Computed values

We ran a mean-field microkinetic model on RPBE//rev-vdW-DF2 (worse than guessing on published processes) on the Rh(Me-amd)(CO)2/H2 process for thermal Rh ALD on Rh(111) (doses: 10 Pa for 2 s then 100 Pa for 10 s, with 5 s purges, Me-amd: N,N'-dimethylacetamidinate) (remark: this model missed its lab check; the model has no sink for the precursor's carbon, so any that stays limits growth; self-limited growth; not yet steady; growth that counts as self-limited may still rise with the dose) and found that its net Rh growth per cycle at 200 °C is 0.25 atoms/nm² and its net Rh growth per cycle at 300 °C is 1.9 atoms/nm².